Computed values

With PBEsol, we obtain for Ir diffusion in bulk hcp Ru (remark: the same calculation in r2SCAN missed its lab check) a diffusion barrier of the Ir_RuV_Ru pair of 2.69 eV.